First-principles data

PET-OMat-S (machine-learned potential) run on NaNi₂ in Fd3̄m finished: formation energy = 0.24 eV per atom
PBE+D3(BJ) run on Pt₄SSe₅Te₂ in P3m1 finished: formation energy = -0.37 eV per atom